Task: estimate the HSE06 result for monoclinic GeP₂S₆Sr [P2₁, no. 4].
Answer: computed bandgap energy 3.19 eV

Q: What does r²SCAN+rVV10 give for rhombohedral CsS₄SbSn₂ [R3̄m, no. 166]?
A: The total magnetic moment per atom is 0.00 μ_B/atom.

Q: What does r2SCAN give for tetragonal BaCaO₂ [P4/mmm, no. 123]?
A: The ΔEf is -2.78 eV per atom.

Q: What does HSE06 give for baddeleyite-type FOSc?
A: The computed direct band gap is 6.59 eV, the crystal density is 3.86 g/cm^3 and the decomposition energy ΔEd (compound minus competing phases) is -11 meV per atom.

Task: estimate the r2SCAN result for rhombohedral C₃Na₂O₄Ti₅ [R3̄m, no. 166].
Answer: total magnetic moment per atom 0.00 μ_B/atom

Task: estimate the r²SCAN+rVV10 result for tetragonal Ba₂BiKO [P4/mmm, no. 123].
Answer: ΔEf -1.70 eV per atom

Q: What does r²SCAN, for the best-conducting or the mean polarisation give for rhombohedral Al₄AuPt [R3̄m, no. 166]?
A: The ħω_p of the lowest plasmon (most conductive polarisation or polarisation average) is 2.71 eV.

Task: estimate the r2SCAN result for cubic LiRuSnZr [F4̄3m, no. 216].
Answer: crystal density 7.84 g/cm^3, decomposition energy ΔEd (compound minus competing phases) 70 meV per atom, E_coh 4.73 eV per atom and density of states at the Fermi level 1.21 per eV per atom

Q: What does r²SCAN, averaged at 300 K give for Ac3InO6 [R-3]?
A: The direction-averaged hole mass is 4.04 m0.

Q: What does r2SCAN give for monoclinic I₄NaO₁₂Y [Cc, no. 9]?
A: The electronic dielectric constant is 3.83.

Q: What does PBEsol give for rhombohedral CTi₆ [R3̄m, no. 166]?
A: The ρ(300 K) is 61.4 uOhm cm.

Q: What does r²SCAN+rVV10 give for trigonal InNb₆Te₈ [P3̄, no. 147]?
A: The ΔEf is -0.52 eV per atom.